With transition-state theory on optB88-vdW//r2SCAN+rVV10, we obtain for tetrakis(dimethylamido)hafnium adsorbed on a full inhibitor layer of diethyl disulfide (bound by Et2S2 → 2 C2H5S*; 2.5 per nm²), less one molecule per cell, on pristine Ru(0001) (1.57 nm² cell) (remark: not checked against measurements; with estimated vibrations) a Arrhenius activation energy of molecular desorption (250 °C) of 1.24 eV, a log10 of the rate constant of molecular desorption in s⁻¹ (150 °C) of 8.8 and a log10 of the rate constant of molecular desorption in s⁻¹ (250 °C) of 11.6.

Calculations on HfCl4 adsorbed on a full inhibitor layer of phenylphosphonic acid (bound by PhPO3H2 + OH* → PC6H6O3* + H2O; 3.4 per nm²), less one molecule per cell, on amorphous SiO2 surface with an OH density of 4.1 nm⁻² (1.45 nm² cell) with transition-state theory on optB88-vdW//r2SCAN+rVV10 (remark: not checked against measurements; one patch of a glass that a learned potential made; the slab has a lower form; with estimated vibrations) yield a Arrhenius activation energy of molecular desorption (250 °C) of 1.96 eV, a log10 of the rate constant of molecular desorption in s⁻¹ (150 °C) of -5.4, a log10 of the rate constant of molecular desorption in s⁻¹ (250 °C) of -0.9 and a log10 of the rate constant of molecular desorption in s⁻¹ (350 °C) of 2.1.